At the r2SCAN level, an O atom (bonded to 3 In and 1 Ga; 2.87 Å from the defect) at an O vacancy (charge 0; the missing O was bonded to 4 In; nearest metals In at 1.8 Å, In at 2.1 Å, In at 2.4 Å, In at 2.6 Å and In at 3.8 Å) in In-Ga-Zn oxide (amorphous, 3:1:1 metal atomic ratio) (remark: not checked against measurements; a learned potential made the glass; with the core hole its sign may differ) shows an O 1s XPS binding energy shift (initial-state approximation) referenced to the mean of all O sites in the defect-free film of 0.92 eV and an initial-state contribution to the O 1s binding energy shift, referenced to the same atom with no defect present of 0.29 eV.

At the r2SCAN level, an O atom (bonded to 3 In and 2 Zn; to 3 In and 1 Zn without the defect; 3.99 Å from the defect) at an O vacancy holding one H (charge +1; as H on metal; the missing O was bonded to 2 In and 1 Zn; nearest metals Zn at 1.9 Å, In at 2.2 Å, In at 2.6 Å, Zn at 2.7 Å and In at 3.3 Å) in In-Zn-O in the amorphous phase (In:Zn at. ratio 5:1) (remark: not checked against measurements; a learned potential made the glass; includes a lasting rearrangement of the glass; without the cell's charged background, about 0.2 eV higher per unit of positive charge; with the core hole its sign may differ) shows an O 1s XPS binding energy shift (initial-state approximation) referenced to the mean of all O sites in the defect-free film of 0.00 eV and an initial-state contribution to the O 1s binding energy shift, referenced to the same atom with no defect present of -0.18 eV.

At the r2SCAN level, an O atom (bonded to 3 Ga; 2.37 Å from the defect) at interstitial H (charge -1; as a hydroxyl; nearest metals Ga at 2.3 Å, Ga at 2.4 Å, Ga at 2.4 Å, Zn at 2.7 Å and Ga at 3.1 Å) in Ga-Zn-O in the amorphous phase (Ga:Zn at. ratio 5:1) (remark: not checked against measurements; a learned potential made the glass; metals trap two of the electrons; includes a lasting rearrangement of the glass; without the cell's charged background, about 0.2 eV higher per unit of positive charge; with the core hole its sign may differ) shows an O 1s XPS binding energy shift (initial-state approximation) referenced to the mean of all O sites in the defect-free film of -0.21 eV and an initial-state contribution to the O 1s binding energy shift, referenced to the same atom with no defect present of -0.52 eV.

According to r2SCAN, an O atom (neighbours Zn at 1.93 Å (which has 4 O), In at 2.03 Å (4 O), Zn at 2.05 Å (5 O), Zn at 2.08 Å (4 O); 2.42 Å from the defect) at an O vacancy (charge +2; the missing O was bonded to 2 In and 2 Zn; nearest metals In at 2.4 Å, In at 2.7 Å, Zn at 2.7 Å, Zn at 2.7 Å and Zn at 2.7 Å) in amorphous In-Zn oxide (In:Zn = 1:1) (remark: not checked against measurements; a learned potential made the glass; without the cell's charged background, about 0.2 eV higher per unit of positive charge; with the core hole its sign may differ) has an O 1s XPS binding energy shift (initial-state approximation) referenced to the mean of all O sites in the defect-free film of 0.65 eV and an initial-state contribution to the O 1s binding energy shift, referenced to the same atom with no defect present of 0.74 eV.

According to r2SCAN, an O atom (bonded to 1 Ga and 3 Zn; 2.96 Å from the defect) at interstitial H (charge -1; as H on metal; nearest metals Zn at 1.7 Å, Zn at 1.7 Å, Zn at 3.1 Å, Zn at 3.1 Å and Zn at 3.3 Å) in In-Ga-Zn oxide (amorphous, 1:3:6 metal atomic ratio) (remark: not checked against measurements; a learned potential made the glass; usually not the lowest form at this charge; without the cell's charged background, about 0.2 eV higher per unit of positive charge; with the core hole its sign may differ) has an O 1s XPS binding energy shift (initial-state approximation) referenced to the mean of all O sites in the defect-free film of 0.39 eV and an initial-state contribution to the O 1s binding energy shift, referenced to the same atom with no defect present of 0.08 eV.

According to r2SCAN, an O atom (bonded to 1 In and 2 Ga; 2.86 Å from the defect) at an O vacancy (charge +2; the missing O was bonded to 2 In and 1 Ga; nearest metals In at 2.5 Å, Ga at 2.6 Å, In at 2.6 Å, In at 3.2 Å and In at 3.5 Å) in In-Ga-Zn oxide (amorphous, 4:1:1 metal atomic ratio) (remark: not checked against measurements; a learned potential made the glass; without the cell's charged background, about 0.2 eV higher per unit of positive charge; with the core hole its sign may differ) has an O 1s XPS binding energy shift (initial-state approximation) referenced to the mean of all O sites in the defect-free film of 0.51 eV and an initial-state contribution to the O 1s binding energy shift, referenced to the same atom with no defect present of 0.43 eV.

According to r2SCAN, an O atom (neighbours Ga at 1.84 Å (which has 4 O), In at 2.13 Å (5 O), In at 2.18 Å (6 O); 2.51 Å from the defect) at an O vacancy (charge 0; the missing O was bonded to 1 In and 2 Ga; nearest metals Ga at 1.5 Å, Ga at 1.7 Å, In at 2.2 Å, Ga at 3.5 Å and Ga at 3.6 Å) in In-Ga-O in the amorphous phase (In:Ga at. ratio 1:5) (remark: not checked against measurements; a learned potential made the glass; with the core hole its sign may differ) has an O 1s XPS binding energy shift (initial-state approximation) referenced to the mean of all O sites in the defect-free film of 0.36 eV and an initial-state contribution to the O 1s binding energy shift, referenced to the same atom with no defect present of 0.47 eV.

According to r2SCAN, an O atom (neighbours Ga at 1.81 Å (which has 4 O), Zn at 1.94 Å (4 O), In at 2.01 Å (5 O)) in In-Ga-Zn oxide (amorphous, 1:4:1 metal atomic ratio) (quenched structure 3, no defects) (remark: not checked against measurements; a learned potential made the glass) has an O 1s XPS binding energy shift (initial-state approximation) referenced to the mean of all O sites in the defect-free film of -0.54 eV.

At the r2SCAN level, an O atom (bonded to 3 Ga and 1 Zn; 2.66 Å from the defect) at an O vacancy holding one H (charge +1; as H on metal; the missing O was bonded to 3 Ga; nearest metals Ga at 1.6 Å, Ga at 2.7 Å, Ga at 3.2 Å, Ga at 3.4 Å and Zn at 3.4 Å) in Ga-Zn-O in the amorphous phase (Ga:Zn at. ratio 2:1) (remark: not checked against measurements; a learned potential made the glass; without the cell's charged background, about 0.2 eV higher per unit of positive charge; with the core hole its sign may differ) shows an O 1s XPS binding energy shift (initial-state approximation) referenced to the mean of all O sites in the defect-free film of 0.23 eV and an initial-state contribution to the O 1s binding energy shift, referenced to the same atom with no defect present of 0.21 eV.

According to r2SCAN, an O atom (bonded to 4 In; 2.94 Å from the defect) at interstitial H (charge -1; as a hydroxyl; nearest metals In at 2.6 Å, In at 2.7 Å, In at 2.9 Å, In at 3.2 Å and In at 3.2 Å) in amorphous-phase In₂O₃ (remark: not checked against measurements; a learned potential made the glass; metals trap two of the electrons, and in HSE06 such forms are almost never as stable as charge +1; includes a lasting rearrangement of the glass; without the cell's charged background, about 0.2 eV higher per unit of positive charge; with the core hole its sign may differ) has an O 1s XPS binding energy shift (initial-state approximation) referenced to the mean of all O sites in the defect-free film of -0.42 eV and an initial-state contribution to the O 1s binding energy shift, referenced to the same atom with no defect present of 0.09 eV.

At the r2SCAN level, an O atom (bonded to 4 In and 1 Zn; 3.18 Å from the defect) at an O vacancy with one H 2.8 Å away (charge -1; as H on metal; the missing O was bonded to 3 In; the metals nearest to the vacant site are In at 1.4 Å, Zn at 2.0 Å, Zn at 2.4 Å, In at 2.5 Å and Zn at 3.2 Å) in In-Zn-O in the amorphous phase (In:Zn at. ratio 2:1) (remark: not checked against measurements; a learned potential made the glass; the structure isn't a minimum in HSE06; it may ionize in a larger cell; metals trap two of the electrons, and in HSE06 such forms are almost never as stable as charge +1; without the cell's charged background, about 0.2 eV higher per unit of positive charge; with the core hole its sign may differ) shows an O 1s XPS binding energy shift (initial-state approximation) referenced to the mean of all O sites in the defect-free film of 0.14 eV and an initial-state contribution to the O 1s binding energy shift, referenced to the same atom with no defect present of 0.07 eV.

According to r2SCAN, an O atom (bonded to 3 Ga; to 2 Ga without the defect; 2.69 Å from the defect) at an O vacancy holding two H (charge 0; as two H on metals; the missing O was bonded to 3 Ga; nearest metals Ga at 1.7 Å, Ga at 2.1 Å, Ga at 2.9 Å, Ga at 3.2 Å and Ga at 3.5 Å) in amorphous-phase Ga₂O₃ (remark: not checked against measurements; a learned potential made the glass; with the core hole its sign may differ) has an O 1s XPS binding energy shift (initial-state approximation) referenced to the mean of all O sites in the defect-free film of -0.95 eV and an initial-state contribution to the O 1s binding energy shift, referenced to the same atom with no defect present of 0.14 eV.

According to r2SCAN, an O atom (bonded to 1 In, 2 Ga and 1 Zn; 3.79 Å from the defect) at interstitial H (charge -1; as H on metal; nearest metals In at 1.7 Å, In at 3.0 Å, Ga at 3.1 Å, Ga at 3.3 Å and Ga at 3.6 Å) in In-Ga-Zn oxide (amorphous, 2:3:1 metal atomic ratio) (remark: not checked against measurements; a learned potential made the glass; usually not the lowest form at this charge; without the cell's charged background, about 0.2 eV higher per unit of positive charge; with the core hole its sign may differ) has an O 1s XPS binding energy shift (initial-state approximation) referenced to the mean of all O sites in the defect-free film of 1.05 eV and an initial-state contribution to the O 1s binding energy shift, referenced to the same atom with no defect present of -0.04 eV.

At the r2SCAN level, an O atom (bonded to 2 In, 1 Ga and 1 Zn; 3.29 Å from the defect) at an O vacancy (charge 0; the missing O was bonded to 2 In, 1 Ga and 1 Zn; nearest metals Ga at 2.2 Å, Zn at 2.2 Å, In at 2.3 Å, In at 2.6 Å and In at 3.0 Å) in In-Ga-Zn oxide (amorphous, 2:1:1 metal atomic ratio) (remark: not checked against measurements; a learned potential made the glass; includes a lasting rearrangement of the glass; with the core hole its sign may differ) shows an O 1s XPS binding energy shift (initial-state approximation) referenced to the mean of all O sites in the defect-free film of 0.12 eV and an initial-state contribution to the O 1s binding energy shift, referenced to the same atom with no defect present of 0.24 eV.

At the r2SCAN level, an O atom (bonded to 3 Ga; 3.07 Å from the defect) at an O vacancy (charge 0; the missing O was bonded to 2 In and 1 Ga; nearest metals In at 1.7 Å, In at 1.9 Å, Ga at 2.6 Å, Ga at 3.1 Å and Ga at 3.4 Å) in amorphous In-Ga-Zn oxide (In:Ga:Zn = 3:2:1) (remark: not checked against measurements; a learned potential made the glass; with the core hole its sign may differ) shows an O 1s XPS binding energy shift (initial-state approximation) referenced to the mean of all O sites in the defect-free film of 0.36 eV and an initial-state contribution to the O 1s binding energy shift, referenced to the same atom with no defect present of 0.03 eV.

At the r2SCAN level, an O atom (bonded to 2 In, 1 Ga and 1 Zn; to 1 In, 1 Ga and 1 Zn without the defect; 3.72 Å from the defect) at an O vacancy (charge +2; the missing O was bonded to 1 Ga and 2 Zn; nearest metals Zn at 2.0 Å, Ga at 2.4 Å, Zn at 2.7 Å, Zn at 2.8 Å and Ga at 3.3 Å) in amorphous In-Ga-Zn oxide (In:Ga:Zn = 2:1:3) (remark: not checked against measurements; a learned potential made the glass; includes a lasting rearrangement of the glass; without the cell's charged background, about 0.2 eV higher per unit of positive charge; with the core hole its sign may differ) shows an O 1s XPS binding energy shift (initial-state approximation) referenced to the mean of all O sites in the defect-free film of 0.13 eV and an initial-state contribution to the O 1s binding energy shift, referenced to the same atom with no defect present of 0.12 eV.

According to r2SCAN, an O atom (bonded to 1 In and 3 Zn; 2.79 Å from the defect) at an O vacancy (charge +2; the missing O was bonded to 1 In and 3 Zn; nearest metals Zn at 1.6 Å, Zn at 2.2 Å, Zn at 2.2 Å, In at 3.2 Å and In at 3.3 Å) in amorphous In-Zn oxide (In:Zn = 1:2) (remark: not checked against measurements; a learned potential made the glass; includes a lasting rearrangement of the glass; without the cell's charged background, about 0.2 eV higher per unit of positive charge; with the core hole its sign may differ) has an O 1s XPS binding energy shift (initial-state approximation) referenced to the mean of all O sites in the defect-free film of 0.34 eV and an initial-state contribution to the O 1s binding energy shift, referenced to the same atom with no defect present of 0.39 eV.

At the r2SCAN level, an O atom (bonded to 4 In; 3.71 Å from the defect) at interstitial H (charge +1; as a hydroxyl; nearest metals In at 2.6 Å, In at 2.6 Å, In at 2.6 Å, In at 2.8 Å and In at 3.2 Å) in amorphous In-Ga oxide (In:Ga = 3:1) (remark: not checked against measurements; a learned potential made the glass; includes a lasting rearrangement of the glass; without the cell's charged background, about 0.2 eV higher per unit of positive charge; with the core hole its sign may differ) shows an O 1s XPS binding energy shift (initial-state approximation) referenced to the mean of all O sites in the defect-free film of 0.00 eV and an initial-state contribution to the O 1s binding energy shift, referenced to the same atom with no defect present of 0.12 eV.

According to r2SCAN, an O atom (bonded to 3 In; 3.88 Å from the defect) at interstitial H (charge -1; as a hydroxyl; nearest metals In at 2.6 Å, In at 2.6 Å, In at 2.7 Å, In at 2.8 Å and In at 3.1 Å) in In-Ga-Zn oxide (amorphous, 10:1:1 metal atomic ratio) (remark: not checked against measurements; a learned potential made the glass; it may ionize in a larger cell; metals trap two of the electrons, and in HSE06 such forms are almost never as stable as charge +1; without the cell's charged background, about 0.2 eV higher per unit of positive charge; with the core hole its sign may differ) has an O 1s XPS binding energy shift (initial-state approximation) referenced to the mean of all O sites in the defect-free film of 0.09 eV and an initial-state contribution to the O 1s binding energy shift, referenced to the same atom with no defect present of 0.04 eV.

According to r2SCAN, an O atom (bonded to 3 In and 1 Ga; 3.33 Å from the defect) at interstitial H (charge +1; as a hydroxyl; nearest metals Ga at 2.5 Å, In at 2.7 Å, In at 2.8 Å, Ga at 3.1 Å and In at 3.1 Å) in In-Ga-O in the amorphous phase (In:Ga at. ratio 2:1) (remark: not checked against measurements; a learned potential made the glass; includes a lasting rearrangement of the glass; without the cell's charged background, about 0.2 eV higher per unit of positive charge; with the core hole its sign may differ) has an O 1s XPS binding energy shift (initial-state approximation) referenced to the mean of all O sites in the defect-free film of 0.21 eV and an initial-state contribution to the O 1s binding energy shift, referenced to the same atom with no defect present of -0.16 eV.

At the r2SCAN level, an O atom (bonded to 2 In and 2 Ga; 3.82 Å from the defect) at an O vacancy holding one H (charge -1; as H on metal; the missing O was bonded to 3 In and 1 Ga; nearest metals Ga at 1.8 Å, In at 2.2 Å, In at 2.4 Å, In at 2.7 Å and Ga at 2.8 Å) in In-Ga-O in the amorphous phase (In:Ga at. ratio 1:2) (remark: not checked against measurements; a learned potential made the glass; metals trap two of the electrons, and in HSE06 such forms are almost never as stable as charge +1; includes a lasting rearrangement of the glass; without the cell's charged background, about 0.2 eV higher per unit of positive charge; with the core hole its sign may differ) shows an O 1s XPS binding energy shift (initial-state approximation) referenced to the mean of all O sites in the defect-free film of 0.55 eV and an initial-state contribution to the O 1s binding energy shift, referenced to the same atom with no defect present of 0.08 eV.

At the r2SCAN level, an O atom (bonded to 1 In, 1 Ga and 1 Zn; 3.35 Å from the defect) at an O vacancy with one H 2.1 Å away (charge -1; as H on metal; the missing O was bonded to 1 Ga and 2 Zn; the metals nearest to the vacant site are Zn at 1.4 Å, Ga at 1.6 Å, Zn at 2.8 Å, Zn at 3.4 Å and Zn at 3.6 Å) in amorphous-phase InGaZnO₄ (remark: not checked against measurements; a learned potential made the glass; metals trap two of the electrons, and in HSE06 such forms are almost never as stable as charge +1; without the cell's charged background, about 0.2 eV higher per unit of positive charge; with the core hole its sign may differ) shows an O 1s XPS binding energy shift (initial-state approximation) referenced to the mean of all O sites in the defect-free film of 0.08 eV and an initial-state contribution to the O 1s binding energy shift, referenced to the same atom with no defect present of 0.06 eV.

According to r2SCAN, an O atom (bonded to 2 Ga and 1 Zn; 3.57 Å from the defect) at interstitial H (charge -1; as H on metal; nearest metals Zn at 1.6 Å, Ga at 2.9 Å, Zn at 3.0 Å, Zn at 3.2 Å and Ga at 3.4 Å) in Ga-Zn-O in the amorphous phase (Ga:Zn at. ratio 1:2) (remark: not checked against measurements; a learned potential made the glass; usually not the lowest form at this charge; without the cell's charged background, about 0.2 eV higher per unit of positive charge; with the core hole its sign may differ) has an O 1s XPS binding energy shift (initial-state approximation) referenced to the mean of all O sites in the defect-free film of 0.70 eV and an initial-state contribution to the O 1s binding energy shift, referenced to the same atom with no defect present of -0.02 eV.

According to r2SCAN, an O atom (neighbours Zn at 1.93 Å (which has 4 O), Zn at 1.97 Å (4 O), Zn at 1.98 Å (4 O), Zn at 2.40 Å (4 O); 2.7 Å from the defect) at an O vacancy holding one H (charge +1; as H on metal; the missing O was bonded to 4 Zn; nearest metals Zn at 1.9 Å, Zn at 2.0 Å, Zn at 2.0 Å, Zn at 3.0 Å and Zn at 3.5 Å) in In-Zn-O in the amorphous phase (In:Zn at. ratio 1:3) (remark: not checked against measurements; a learned potential made the glass; without the cell's charged background, about 0.2 eV higher per unit of positive charge; with the core hole its sign may differ) has an O 1s XPS binding energy shift (initial-state approximation) referenced to the mean of all O sites in the defect-free film of 0.24 eV and an initial-state contribution to the O 1s binding energy shift, referenced to the same atom with no defect present of 0.49 eV.